When CaBiS2I (space group C2/m) (share: 16) is calculated with PBE0 with 16% exact exchange, the E_g (PBE0, α = 16%) is 2.47 eV.